Formula; Space group; Functional; ΔEf [eV/atom]
orthorhombic MgCs2Se2; #72; r²SCAN+rVV10; -1.5